DFT results

When B2 RuTi(110) (space group Pm-3m) (10.8 Å thick film) is calculated with GGA-PBEsol, the average nearest-neighbor distance ⟨d<sub>NN</sub>⟩ is 2.586 Å, the extent of the slab's atomic coordinates along the surface normal is 8.655 Å and the minimum nearest-neighbour distance is 2.509 Å.
We ran GGA-PBE on the (001) surface of Cu2Ni3Sn2 (space group C2/m) (4.8 Å film) and found that its average nearest-neighbor distance ⟨d<sub>NN</sub>⟩ is 2.424 Å, its extent of the slab's atomic coordinates along the surface normal is 3.074 Å and its minimum nearest-neighbour distance is 2.358 Å.
When the (100) surface of ZrPtSi2 (space group Pmn21) (6.1 Å film) is calculated with GGA-PBEsol, the average nearest-neighbor distance ⟨d<sub>NN</sub>⟩ is 2.534 Å, the extent of the slab's atomic coordinates along the surface normal is 4.316 Å and the minimum nearest-neighbour distance is 2.439 Å.
When a (110) slab of PbSnTe<sub>2</sub> (~10 Å thick ({100} of the parent cubic lattice), outermost Sn replaced by Cd) is calculated with GGA-PBEsol, the average nearest-neighbor distance ⟨d<sub>NN</sub>⟩ is 3.082 Å, the out-of-plane distance between the outermost atoms is 6.446 Å and the minimum distance d<sub>min</sub> from a substitution site to any atom in the rest of the slab is 2.911 Å.
When the (010) surface of C54 TiGe2 (space group Fddd) (10.7 Å film) is calculated with GGA-PBEsol, the average nearest-neighbor distance ⟨d<sub>NN</sub>⟩ is 2.596 Å, the extent of the slab's atomic coordinates along the surface normal is 9.744 Å and the minimum nearest-neighbour distance is 2.552 Å.
We ran GGA-PBEsol on NbVO<sub>5</sub>(010) (space group Cm) (7.4 Å thick film) and found that its average nearest-neighbor distance ⟨d<sub>NN</sub>⟩ is 1.725 Å, its extent of the slab's atomic coordinates along the surface normal is 6.319 Å and its minimum nearest-neighbour distance is 1.600 Å.
When a (001) slab of Co (cobalt) (around 9 angstroms thick, outermost cobalt swapped out for ruthenium) is calculated with GGA-PBEsol, the average nearest-neighbor distance ⟨d<sub>NN</sub>⟩ is 2.448 Å, the out-of-plane distance between the outermost atoms is 7.124 Å and the minimum distance d<sub>min</sub> from a substitution site to any atom in the rest of the slab is 2.536 Å.
We ran GGA-PBEsol on the (100) surface of α-ZrSi (space group Pnma) (3.5 Å film) and found that its average nearest-neighbor distance ⟨d<sub>NN</sub>⟩ is 2.547 Å, its extent of the slab's atomic coordinates along the surface normal is 1.995 Å and its minimum nearest-neighbour distance is 2.456 Å.
We ran GGA-PBEsol on GaAlN<sub>2</sub>(100) (space group P-4m2) (7.9 Å thick film) and found that its average nearest-neighbor distance ⟨d<sub>NN</sub>⟩ is 1.872 Å, its extent of the slab's atomic coordinates along the surface normal is 6.352 Å and its minimum nearest-neighbour distance is 1.793 Å.
When a nanosheet of ZnSnBr<sub>6</sub> (space group R3) (3L) is calculated with PBE+D3(BJ), the average nearest-neighbor distance ⟨d<sub>NN</sub>⟩ is 2.630 Å, the out-of-plane distance between the outermost atoms is 15.60 Å and the mean interlayer distance is 6.274 Å.
We ran GGA-PBEsol on Be<sub>3</sub>Ni(100) (space group I4/mmm) (9.4 Å thick film) and found that its average nearest-neighbor distance ⟨d<sub>NN</sub>⟩ is 2.181 Å, its extent of the slab's atomic coordinates along the surface normal is 7.745 Å and its minimum nearest-neighbour distance is 2.147 Å.
When Y<sub>2</sub>Sc<sub>3</sub>N<sub>5</sub>(100) (space group C2/m) (9.5 Å thick film) is calculated with GGA-PBE, the average nearest-neighbor distance ⟨d<sub>NN</sub>⟩ is 2.105 Å, the extent of the slab's atomic coordinates along the surface normal is 8.216 Å and the minimum nearest-neighbour distance is 1.954 Å.
We ran LDA on Sn<sub>2</sub>SiC(11-20) (space group R3m) (5.8 Å thick film) and found that its average nearest-neighbor distance ⟨d<sub>NN</sub>⟩ is 2.093 Å, its extent of the slab's atomic coordinates along the surface normal is 4.942 Å and its minimum nearest-neighbour distance is 1.754 Å.
We ran GGA-PBEsol on β-tin nitride(0001) (6.9 Å thick film) and found that its average nearest-neighbor distance ⟨d<sub>NN</sub>⟩ is 2.062 Å, its extent of the slab's atomic coordinates along the surface normal is 7.343 Å and its minimum nearest-neighbour distance is 2.044 Å.
When AlGa<sub>2</sub>PAs<sub>2</sub>(100) (space group Imm2) (8.0 Å thick film) is calculated with GGA-PBE, the average nearest-neighbor distance ⟨d<sub>NN</sub>⟩ is 2.397 Å, the extent of the slab's atomic coordinates along the surface normal is 6.584 Å and the minimum nearest-neighbour distance is 2.351 Å.
When Au<sub>2</sub>CdHfSn<sub>2</sub>(11-20) (space group R3m) (6.9 Å thick film) is calculated with GGA-PBE, the average nearest-neighbor distance ⟨d<sub>NN</sub>⟩ is 2.807 Å, the extent of the slab's atomic coordinates along the surface normal is 5.133 Å and the minimum nearest-neighbour distance is 2.689 Å.
We ran GGA-PBEsol on HfZr(11-20) (space group P-6m2) (9.5 Å thick film) and found that its average nearest-neighbor distance ⟨d<sub>NN</sub>⟩ is 3.008 Å, its extent of the slab's atomic coordinates along the surface normal is 7.689 Å and its minimum nearest-neighbour distance is 2.970 Å.
When InScO<sub>3</sub>(001) (space group C2/m) (6.6 Å thick film) is calculated with GGA-PBEsol, the average nearest-neighbor distance ⟨d<sub>NN</sub>⟩ is 2.094 Å, the extent of the slab's atomic coordinates along the surface normal is 4.372 Å and the minimum nearest-neighbour distance is 2.043 Å.
When rock-salt silver chloride(001) (space group Fm-3m) (8.4 Å thick film) is calculated with GGA-PBE, the average nearest-neighbor distance ⟨d<sub>NN</sub>⟩ is 2.780 Å, the extent of the slab's atomic coordinates along the surface normal is 5.738 Å and the minimum nearest-neighbour distance is 2.755 Å.
When FeNiB<sub>2</sub>(010) (space group P2<sub>1</sub>/m) (7.5 Å thick film) is calculated with GGA-PBEsol (remark: doubtful), the average nearest-neighbor distance ⟨d<sub>NN</sub>⟩ is 1.916 Å, the extent of the slab's atomic coordinates along the surface normal is 5.936 Å and the minimum nearest-neighbour distance is 1.757 Å.
When TiNbB<sub>2</sub>(010) (space group Amm2) (8.2 Å thick film) is calculated with r²SCAN, the average nearest-neighbor distance ⟨d<sub>NN</sub>⟩ is 2.049 Å, the extent of the slab's atomic coordinates along the surface normal is 6.488 Å and the minimum nearest-neighbour distance is 1.750 Å.
We ran LDA on D0a MoNi<sub>3</sub>(100) (4.1 Å thick film) and found that its average nearest-neighbor distance ⟨d<sub>NN</sub>⟩ is 2.381 Å, its extent of the slab's atomic coordinates along the surface normal is 2.104 Å and its minimum nearest-neighbour distance is 2.360 Å.
When rhombohedral cadmium metastannate(11-20) (5.5 Å thick film) is calculated with GGA-PBEsol, the average nearest-neighbor distance ⟨d<sub>NN</sub>⟩ is 2.050 Å, the extent of the slab's atomic coordinates along the surface normal is 4.593 Å and the minimum nearest-neighbour distance is 1.992 Å.
We ran GGA-PBEsol on the (001) facet of BaSi (barium monosilicide) (space group Cmcm) (10.2 Å thick film) and found that its average nearest-neighbor distance ⟨d<sub>NN</sub>⟩ is 2.873 Å, its extent of the slab's atomic coordinates along the surface normal is 8.845 Å and its minimum nearest-neighbour distance is 2.375 Å.